one-shot HSE06 on r2SCAN+rVV10 orbitals and geometries run on isolated slab with 5 metal-atom layers built from bulk P21/c Hf0.5Zr0.5O2 in the (-111) orientation, alternating Hf/Zr layers, coverage of 1 HCl per 44 Å² surface cell on each side (remark: this method missed its lab check; sensitive to the arrangement of H; the k-mesh can miss a band edge) finished: ionization energy (IE) from the bulk VBM to the mean vacuum level of the two faces = 8.10 eV
one-shot HSE06 on r2SCAN+rVV10 orbitals and geometries run on free-standing wurtzite (P6_3mc) AlN(11-20) slab with 10 cation layers, double-sided H2O adsorption, 4 per side per 27 Å² cell (remark: not checked against measurements; some molecules are loosely bound and turn easily; sensitive to the arrangement of H; the k-mesh can miss a band edge) finished: ionization energy averaged over both surfaces = 7.65 eV, electron affinity χ (two-surface average) = 1.97 eV, calculated bandgap (counting any surface states) = 5.67 eV